First-principles data

Calculations on gaseous AlCl2(dmae)⁻ (doublet, anion of: dichloro(2-dimethylaminoethoxo)aluminium) with ωB97X-D3(BJ) (remark: the ion is at best metastable) yield a shortest Al–Cl bond length (central atom to ligand) of 2.236 Å, a longest centre–ligand distance r<sub>max</sub>(Al–Cl) of 2.247 Å, an Al–O interatomic distance of 1.773 Å, an Al–N interatomic distance of 2.523 Å, an angle subtended at Al by two Cl atoms of 103 deg and a smallest chlorine–aluminum–nitrogen angle of 87 deg.
Calculations on gaseous AlCl2(SMe)⁻ (doublet, anion of: dichloro(methanethiolato)aluminium) with ωB97X-D3(BJ) yield a shortest Al–Cl bond length (central atom to ligand) of 2.192 Å, a longest centre–ligand distance r<sub>max</sub>(Al–Cl) of 2.206 Å, an Al–S interatomic distance of 2.257 Å, an angle subtended at Al by two Cl atoms of 109 deg, a smallest chlorine–aluminum–sulfur angle of 105 deg and a widest angle at aluminum between Al–Cl and Al–S bonds of 108 deg.
Calculations on gaseous AlCl2(AsH3)⁻ (singlet, in loosely held pieces, anion of: (arsine)dichloroaluminium) with ωB97X-D3(BJ) yield a d<sub>min</sub>(Al–Cl) of 2.281 Å and an Al–As interatomic distance of 3.520 Å.
Calculations on gaseous AlCl3(thf) (name: trichloro(tetrahydrofuran)aluminium) with ωB97X-D3(BJ) yield a shortest Al–Cl bond length (central atom to ligand) of 2.105 Å, a longest centre–ligand distance r<sub>max</sub>(Al–Cl) of 2.119 Å, an Al–O interatomic distance of 1.884 Å, a minimum Cl-Al-Cl angle of 115 deg, a largest Cl–Al–Cl bond angle of 117 deg and a smallest chlorine–aluminum–oxygen angle of 101 deg.